formula, symmetry, case, theory, remark, result
nitrogen substituting for oxygen in amorphous InGaZnO₄, -, "O site with Ga, Zn, Ga, In neighbours at 1.92, 2.00, 2.11, 2.25 Å in the undoped host", DFT-r2SCAN, "a learned potential made the glass; not checked against measurements, and a related check on crystals missed; a single hole may be bound too weakly; one site in one model", E_c − ε(1+/0) 0.70 eV; ε(1+/0) − E_v 0.60 eV
hydroxylated α-quartz SiO₂(0001) surface with a geminal silanol density of 9.7 OH/nm², -, "etch step (*O)2SiF(OH) + HF(g) + NH3(g) → (*O)SiF2(OH) + *OH + NH3(g) (HF breaking the Si-O back bond, with NH3 as the proton's relay), surface unit cell of 1.44 nm²", HSE06-D3(BJ)//r²SCAN+rVV10, not checked against measurements; a proton is already shared or passed in the adsorbed state, ΔE_co-ads of the two molecules prior to reaction (negative means binding) -1.34 eV
an O vacancy near the interface of amorphous HfO2 on amorphous In2O3, -, 5.4 Å into the amorphous HfO2 from interface 1, TASK, one site in one model; one charge is only metastable; the defect moves or rebonds away from this site; a lower structure may be missing; the same calculation in HSE06 missed its lab check, "ε(+2/+1) − E_VBM, a-In₂O₃ 4.96 eV; ε(+2/0) − E_VBM, a-In₂O₃ 3.95 eV"
N2H4 adsorbed on Mo(110) precovered with 2.7 N(CH3)2 per nm², -, 1.12 nm² cell, r²SCAN+rVV10//rev-vdW-DF2, the same calculation in rev-vdW-DF2 missed its lab check on clean surfaces, adsorbate binding energy (negative = attractive) -1.45 eV; adsorption energy difference from the bare surface (positive if weaker) 0.43 eV
surface reaction HCOOH_ads → CHOH_ads + O_ads on Rh(111) with 9.9 × 10¹⁴ cm⁻² of preadsorbed F, -, 1.01 nm² surface supercell, RPBE//rev-vdW-DF2, not checked against measurements, "reaction energy E_rxn, non-interacting separate adsorbates 1.27 eV"
a shorted capacitor of wurtzite Al0.67Sc0.33N (0001) between Mo(110) electrodes, -, "8 cation planes thick, ordered alloy with zigzag chains of the rarer cation, bcc Mo strained to fit the film, abrupt single-domain model, with Ru in place of the metal of the electrode's first plane at its top interface, polarized toward the top interface, at the interface that the polarization points toward", r²SCAN+rVV10, not checked against measurements; an electrode reconstructed, number of contacts per unit area between film Sc and electrode Ru atoms 21.7 per nm²; length of the shortest contact between scandium in the film and ruthenium in the electrode 2.52 angstrom; mean contact distance d(Sc_film–Ru_electrode) 3.44 angstrom; number of contacts per unit area between film Al and electrode Ru atoms 21.7 per nm²; length of the shortest contact between aluminum in the film and ruthenium in the electrode 2.65 angstrom; mean contact distance d(Al_film–Ru_electrode) 2.77 angstrom
wurtzite gallium nitride, -, "Pt_{Ga}, charge +1, spin 1, about Cs symmetry, nucleus: Ga with 4 N at 1.94 to 1.95 Å, 3.28 Å from the atom with the most spin, mean of 2 alike", r²SCAN on HSE06 geometries, "the ground state is unsure; rough, as it's sensitive to the k-mesh; the isotropic part lacks core polarization; in a test radical the isotropic part was over 25% off the all-electron value", ⁶⁹Ga isotropic hyperfine coupling -10.9 MHz; Ga-69 dipolar hyperfine constant A_dip (A∥ = A_iso + 2A_dip) 1.15 MHz
reaction Co(iPr-amd)2* → Co(iPr-amd)* + iPr-amd* on Si-terminated CoSi2(111) precovered with 4.0 I per nm², -, "1.49 nm² cell, iPr-amd: N,N'-diisopropylacetamidinate", harmonic transition-state theory on optB88-vdW//rev-vdW-DF2, "the same calculation in rev-vdW-DF2 missed its lab check on clean surfaces' barriers; a lower path may have been missed; may be too fast, as any rise to the separated fragments isn't counted", log10(k_f/s⁻¹) at 200 °C -6.6; log10(k_f/s⁻¹) at 300 °C -3.6; log10(k_f/s⁻¹) at 400 °C -1.5
reaction Ir(C2H4)2(Cp)* → Ir(cyclo[CCHCHCHCH])(C2H4)2* + H* on Ir(211) precovered with 7.7 O per nm², -, 1.82 nm² surface supercell, RPBE//rev-vdW-DF2, any barrier to entering the layer is left out, E_TS − E(gas-phase reactant) 1.10 eV
monoclinic gallium(III) oxide, -, "Hf_{Ga}–Be_{Ga} pair, charge-state-specific ground-state geometry", DFT-HSE06, not checked against measurements, "hydrostatic strain-induced shift in formation energy for charge state q = 0 at ΔV/V = -1.5% -20 meV; hydrostatic strain-induced shift in formation energy for charge state q = 0 at ΔV/V = +1.5% 16 meV; strain-induced shift in formation energy under -2% in-plane biaxial strain on (001), charge state q = 0 -16 meV; strain-induced shift in formation energy under +2% in-plane biaxial strain on (001), charge state q = 0 8 meV; ΔE^f (q = 0, σ ∥ [100], ε = -1%) 5 meV; ΔE^f (q = 0, σ ∥ [100], ε = +1%) -5 meV"
single Hf adatom at a densely packed step edge of Al(100), -, -, RPBE, "the same calculation in r2SCAN+rVV10 missed its lab check on barriers; the adatom is metastable, as it's lower once it enters or rearranges the surface; it may sink or react before it hops", "diffusion barrier for hopping along the lower step edge 0.230 eV; E_a for step descent by hopping (initial state at the upper step edge) 1.568 eV; exchange barrier for interlayer transport down the step, measured from the upper-edge site 0.063 eV"
monoclinic HfO₂(-111) hydroxylated to 2.3 bridged and 2.3 terminal OH groups/nm², -, "O atom (in C2CoNO3; bonded to C; one of 2 alike) of the adsorbed product of the step Co(CO)3(NO) → Co(CO)2(NO)* + CO, 0.76 nm⁻² coverage", r²SCAN on r²SCAN+rVV10 geometries, "the product may have lower forms; less sure, as electrons probably drifted into a level that the hole pulls down", "final-state Bader charge of O, including the core-hole charge -0.68 e; adsorbate Bader electron gain in the core-hole state (overstates charge transfer) 0.20"
amorphous Ga-Zn-O with Ga:Zn = 1:1, -, "O atom (bonded to 3 Ga at 1.83 to 1.92 Å), pristine, quenched model 8", LAK on r²SCAN geometries, such values missed their lab check; a learned potential made the glass, ¹⁷O NMR quadrupolar coupling parameter C_Q 4.82 MHz
cubic titanium carbide, #225, "Cr impurity, chemical potentials bounded by the elemental phases or spontaneous vacancy formation, competing compounds not considered", PBEsol on r²SCAN geometries, not checked against measurements, "equilibrium E_a for interstitial diffusion from the ground-state site, Ti-rich 6.42 eV; equilibrium E_a for interstitial diffusion from the ground-state site, C-rich 7.09 eV"
interstitial H in amorphous In-Ga-Zn-O with an In:Ga:Zn atomic ratio of 1:3:6, -, S6 (154-atom structural model), HSE06 (relaxed in HSE06) + transition-state theory with r²SCAN prefactors, "a learned potential made the glass; the activation energy is too high, to judge by measurements", log10 of the Arrhenius prefactor of the diffusivity in cm²/s for charge +1 between 100 and 400 °C -1.7
zinc-blende silicon carbide, -, "Pt_{Si}, net charge: +1, unpaired electrons: 1", DFT-r2SCAN, "rough, as its electronic state depends on the k-points", Pt displacement from the ideal lattice site 0.02 angstrom
one added water molecule (whole or as two hydroxyls) in amorphous Ga-Zn oxide (Ga:Zn = 1:2), -, "at a site beside a void where it rests at charge 0 as two hydroxyls, with O bonded to Ga at 1.86 Å, Ga at 1.88 Å, and O bonded to Zn at 2.01 Å, Zn at 2.06 Å, Zn at 2.07 Å, Fermi level at the conduction band minimum, against water vapour", DD-PBE0, "a learned potential made the glass; not checked against measurements, and a related check on crystals missed; without dispersion; one site in one model; includes a lasting rearrangement of the glass", ΔE_f (charge 0) -1.20 eV
α-germanium, -, "Fᵢ–S_{Ge} pair, charge-state-specific ground-state geometry", DFT-HSE06, -, "lowest principal value of the force dipole tensor at defect charge q = -1, Fermi level at the top of the valence band (positive when it dilates the crystal) -1.6 eV; intermediate principal value of the elastic dipole tensor (positive = expansive) for charge state -1, Fermi level at the VBM 6.9 eV; maximum eigenvalue of the elastic dipole tensor P_ij for q = -1 and E_F = E_VBM (positive = expansive) 10.6 eV"
SiO₂ on Si₀.₇₅Ge₀.₂₅(001) biaxially strained to the Si lattice constant, -, "O vacancy (charge 0; 2.2 Å into the amorphous SiO2 from the interface; nearest its centre are Si at 1.3 Å, Si at 1.4 Å and O at 2.3 Å) in a stack", PBEsol on HSE06 geometries, atoms' shifts narrowly missed their lab check; one small model of the interface; the alloy is an ordered stand-in, defect-induced initial-state O 1s core-level shift for one atom 3.3 Å from the defect center 0.04 eV; defect-induced initial-state O 1s core-level shift for one atom 3.5 Å from the defect center 0.04 eV; average initial-state Si 2p BE shift due to the defect for 2 atoms 3.7 Å from its center 0.03 eV; defect-induced initial-state O 1s core-level shift for one atom 3.8 Å from the defect center -0.01 eV; initial-state Si 2p BE shift due to the defect for the atom with the lower of 2 distinct values 3.9 Å from its center 0.01 eV; initial-state Si 2p BE shift due to the defect for the atom with the higher of 2 distinct values 3.9 Å from its center 0.16 eV
cubic aluminum nitride, #216, "(111) surface plane, 20.2 Å slab with stepped termination, surface cell a = 6.18 Å, b = 6.18 Å, γ = 60°, one of its two surfaces, outermost Al site", DFT-r2SCAN, may depend on the slab's thickness, Bader charge 2.22 e; minimum Al-N distance 1.852 angstrom
amorphous In-Ga-O with In:Ga = 3:1, -, O atom (of those within 4 Å) whose 1s level changes most at an O vacancy (charge 0), LAK with a full core hole on r²SCAN geometries, such values missed their lab check; a learned potential made the glass; some sites may ionize in a larger cell; some sites aren't minima in HSE06; some sites include a lasting rearrangement of the glass, "O K-edge XAS centroid (528–548 eV, 1 eV broadening, calibrated to the measured ZnO peak, averaged over the 5 O sites bonded to 4 In) 537.99 eV; spectral centroid E_c of the O K-edge absorption over 528–548 eV at 1 eV broadening, calibrated using the measured ZnO peak and averaged over the 3 sites with 1 In + 2 Ga coordination 538.89 eV; mean change in the oxygen K-edge X-ray absorption onset energy of the same atom on introducing the defect (28 sites) -0.33 eV; chemical shift of the O K absorption edge onset relative to the same atom with no defect (bottom of the range over 28 sites) -0.92 eV; displacement of the oxygen K-edge absorption threshold energy from the same atom's defect-free value, maximum over 28 sites 0.64 eV; SD (1σ) of the shift in O K-edge XANES onset energy over 28 sites 0.35 eV"
a-In–Ga–Zn–O with cation ratio In:Ga:Zn = 2:1:1, -, "Zn atom (bonded to 4 O; 3.30 Å from the defect) at an O vacancy with one H 2.9 Å away (charge -1; as H on metal; the missing O was bonded to 2 In, 1 Ga and 1 Zn; the metals nearest to the vacant site are Ga at 1.6 Å, In at 1.9 Å, Zn at 2.3 Å, In at 2.3 Å and Zn at 3.0 Å)", DFT-r2SCAN, "not checked against measurements; a learned potential made the glass; it may ionize in a larger cell; metals trap two of the electrons, and in HSE06 such forms are almost never as stable as charge +1; without the cell's charged background, about 0.2 eV higher per unit of positive charge; with the core hole its sign may differ", "initial-state Zn 1s core-level binding energy shift relative to the Zn average in the defect-free film 0.05 eV; Zn 1s binding energy shift without final-state effects, relative to the same atom in the absence of the defect -0.03 eV"
bare β-Si3N4(0001), -, "band of the antisymmetric N-C stretch of CH3 bonded to N (mixed with the rock of CH3 bonded to N; one mode per cell) at the reacting site after the step SiMe3(NMe2) → SiMe3* + NMe2*, 1.5 nm² cell", rev-vdW-DF2, such values missed their lab check in r2SCAN+rVV10; the product may have lower forms, harmonic vibrational wavenumber ν̃ 1163 cm^-1
luzonite Ga₀.₇₅Al₀.₂₅As, -, "Mgᵢ, alloy with ordered site occupancies", r²SCAN with HSE06 band edges, a lower state may be missing; the guest may have taken a host atom's site, ε(2+/0) − E_v 1.14 eV; E_c − ε(2+/0) 0.54 eV